At the DFT-PBEsol level, CdZnTe2 (Cm) shows a modulus of rigidity (Hill average) of 18.30 GPa, a VRH Young's modulus of 48.41 GPa, a νH of 0.322, a longitudinal acoustic velocity (polycrystalline average) of 3.463 km/s, a S-wave velocity of the polycrystalline material of 1.773 km/s and an elastic Debye temperature θD of 188.5 K.